DFT results

Crystal  Symmetry  Case  Functional  Total spin magnetic moment of the cell [μB]  Largest on-site spin moment [μB]
H4Mg2Ru  Cmcm  Mn_Ru center, 1 of 8 replaced  DFT-PBEsol  1  0.767